According to DFT-r2SCAN, SnSb (space group Pmna) (2 + 2 superlattice) has an electronic density of states near the Fermi level (within about 0.4 eV) of 0.452 states/eV per atom.
According to DFT-r2SCAN, YPtSiGe (space group C2/m) (2 + 2 superlattice) has an enthalpy of formation of -0.97 eV/atom.
According to PET-OMat-S (machine-learned potential), TiIrRhZn (space group F-43m) has an enthalpy of formation of -0.74 eV/atom.
At the PET-OMat-S (machine-learned potential) level, MgFePdPt (space group Pmmm) (1 + 1 superlattice) shows a bulk modulus of 140 GPa.
At the DFT-PBEsol level, SrCaIr2O6 (space group C2/m) (2/2 superlattice) shows a computed band-gap energy of 0.00 eV.
At the rMS-RPBEl level, Ba4Hg3Ga (space group Pmm2) (remark: doubtful: it includes the strain energy of another functional's geometry) shows an enthalpy of formation of -0.48 eV/atom.
At the PET-OMat-S (machine-learned potential) level, AuIn2Sn2Sb (space group P2/c) (2/2 superlattice) shows a volume of 29.2 Å³/atom.
According to HSE06+D3, a two-dimensional (2D) nanosheet of NiO2 (bilayer, 180° twist, O on top of Ni) has a computed band-gap energy of 2.89 eV.
At the WC level, BiSbO4 (space group I4_1/a) shows an electron effective mass of 0.66 m_e.
According to DFT-r2SCAN, ordered RhAl0.5In0.5 (space group Fm-3m) (1/1 superlattice) has an enthalpy of formation of -0.75 eV/atom.
At the sX-LDA level, AgAuO2 (space group P2_1/m) (2/2 superlattice) shows a photon energy at which the absorption coefficient reaches 10 μm⁻¹ of 0.942 eV, a reflectance at 589 nm of 34.33 %, a real refractive index (589 nm) of 3.111, a k at 589 nm of 1.432, a real refractive index (193 nm) of 1.994 and a k at 193 nm of 1.361.
According to DFT-PBEsol, TaNbFe4Pt2 (space group P4/mmm) (1 + 1 superlattice) has a theoretical density of 13.90 g cm⁻³, an average distance from each atom to its closest neighbor of 2.638 angstrom, an a-axis lattice constant of 3.809 angstrom, a c-axis lattice parameter of 7.306 angstrom, an average distance from Ta to its 12 nearest neighbors of 2.658 angstrom and an average distance from Nb to its 12 nearest neighbors of 2.656 angstrom.